DFT results

Mg3Cd2HgTe6 in Cm by PBEsol => electron effective mass m* 0.10 mₑ
BeCuGaSe₃ in Cc, (001) in-plane biaxial strain of +1% by r2SCAN => electron effective mass m* 0.16 mₑ